Task: estimate the r2SCAN ΔSCF on r2SCAN+rVV10 geometries result for a surface O atom (bonded to H and 2 Zn; accepting an H bond from O; 0.2 Å above the adsorbate-free surface's top heavy atom) beside intact adsorbed H2O on hydroxyl-terminated wurtzite ZnO(0001) with bridging OH at a surface density of 5.6 nm⁻² (surface coverage 0.92 nm⁻²) (remark: the slab has an unscreened polarization field; a bond of the surface opens).
Answer: final-state (screening) part of the O 1s shift (relative to the substrate's own line) 1.08 eV